First-principles data

We ran rev-vdW-DF2 on the reaction Cu(cyclo[CCH2CH2CHCHCH2CH2CH])* → Cu* + cyclo[CCH2CH2CHCHCH2CH2CH]* on Al-terminated θ-CuAl2(001) (remark: the saddle has no imaginary mode on a rigid slab; the surface itself rearranges) and found that its r(Cu···C) of the scissile bond in the transition structure is 3.34 angstrom, its transition-state net Bader charge of the adsorbate is -3.02 e and its ΔZPE‡ (forward) is -0.01 eV.
When Cu(C2H5)* + H* -> Cu* + C2H6* on copper(111) is calculated with rev-vdW-DF2 (remark: the saddle is only one stage's, and another may be higher; DFT didn't follow the whole path), the r(Cu···C) of the scissile bond in the transition structure is 2.00 angstrom, the transition-state C–H distance for the bond being formed is 1.91 angstrom, the modulus of the imaginary harmonic frequency of the transition structure on a rigid slab is 577 1/cm, the transition-state net Bader charge of the adsorbate is 0.13 e and the ΔZPE‡ (forward) is -0.03 eV.